First-principles data

| formula | symmetry | system | theory | E_PBE − E_PBE(lower structure in the trial's report) [meV/atom] |
|---|---|---|---|---|
| barium metatitanate (BaTiO3) | Cmc2_1 | compare: structure | PBE against the same structure | 25 |